First-principles data

- La-substituted wurtzite Al0.75Sc0.25N (8.33% cation-site substitution), Al32Sc12La4N48 SQS (one configuration), (0001) film strained biaxially by +2%, homogeneous +P to -P or reverse switching through the layered hexagonal structure: DFT-PBEsol (remark: the same calculation in r2SCAN+rVV10 missed its lab check; real films switch at far lower fields) forward intrinsic coercive field (maximum-slope estimate from the switching path) 18.0 MV/cm, intrinsic coercive field from the maximum slope of the switching path, backward 16.8 MV/cm
- La-substituted wurtzite Ga0.75Sc0.25N (12.5% cation-site substitution), zero stress, single Ga30Sc12La6N48 SQS, homogeneous polarization switching via the nonpolar h-BN-like phase: DFT (LDA) (remark: the same calculation in r2SCAN+rVV10 missed its lab check; real films switch at far lower fields) forward intrinsic coercive field (maximum-slope estimate from the switching path) 19.8 MV/cm, intrinsic coercive field from the maximum slope of the switching path, backward 21.0 MV/cm
- polar orthorhombic (Pca21) Hf0.5Zr0.5O2 with Gd on 6.25% of the cation sites, Ge on 3.12% of the cation sites and compensating vacancies on 1.56% of the O sites, stress-free, one quasi-random Zr15Hf14Gd2GeO63 cell, uniform polarization reversal through the tetragonal structure: DFT-r2SCAN (remark: the same calculation in r2SCAN+rVV10 missed its lab check; real films switch at far lower fields) forward intrinsic coercive field (maximum-slope estimate from the switching path) 7.7 MV/cm, intrinsic coercive field from the maximum slope of the switching path, backward 5.9 MV/cm
- Al/Ta co-substituted Pca2₁ Hf0.5Zr0.5O2 (Al on 3.12% of cation sites, Ta on 3.12% of cation sites), zero stress, one Hf15Zr15AlTaO64 SQS supercell, coherent switching, oxygen moving across the cation planes, Pbcm pathway: DFT (LDA) (remark: the same calculation in r2SCAN+rVV10 missed its lab check; real films switch at far lower fields) forward intrinsic coercive field (maximum-slope estimate from the switching path) 14.7 MV/cm, intrinsic coercive field from the maximum slope of the switching path, backward 14.7 MV/cm